## homogeneous gas-phase protolytic reaction between NbCl5 and CH3SH producing Nb(CH3S)Cl4 and HCl
ωB97M-V//ωB97X-D3(BJ) results
Eckart-barrier tunneling enhancement factor at the highest saddle point at 100 °C: 1.2
Eckart-barrier tunneling enhancement factor at the highest saddle point at 200 °C: 1.1
Eckart-barrier tunneling enhancement factor at the highest saddle point at 300 °C: 1.1
Eckart-barrier tunneling enhancement factor at the highest saddle point at 400 °C: 1.1

## homogeneous gas-phase protolytic reaction between B(CH3)3 and PH3 producing CH3B(CH3)PH2 and CH4
ωB97M-V//ωB97X-D3(BJ) results
Eckart-barrier tunneling enhancement factor at the highest saddle point at 100 °C: 2.1
Eckart-barrier tunneling enhancement factor at the highest saddle point at 200 °C: 1.5
Eckart-barrier tunneling enhancement factor at the highest saddle point at 300 °C: 1.3
Eckart-barrier tunneling enhancement factor at the highest saddle point at 400 °C: 1.2

## gas-phase protolysis MoH2Cp2 + (CH3)2NNH2 → MoH(CH3N(CH3)NH)Cp2 + H2
ωB97M-V//ωB97X-D3(BJ) results
Eckart-barrier tunneling enhancement factor at the highest saddle point at 100 °C: 1.3
Eckart-barrier tunneling enhancement factor at the highest saddle point at 200 °C: 1.2
Eckart-barrier tunneling enhancement factor at the highest saddle point at 300 °C: 1.1
Eckart-barrier tunneling enhancement factor at the highest saddle point at 400 °C: 1.1

## homogeneous gas-phase protolytic reaction between ReCl5 and N2H4 producing Re(NH2NH)Cl4 and HCl
ωB97M-V//ωB97X-D3(BJ) results
Eckart-barrier tunneling enhancement factor at the highest saddle point at 100 °C: 1
Eckart-barrier tunneling enhancement factor at the highest saddle point at 200 °C: 1
Eckart-barrier tunneling enhancement factor at the highest saddle point at 300 °C: 1
Eckart-barrier tunneling enhancement factor at the highest saddle point at 400 °C: 1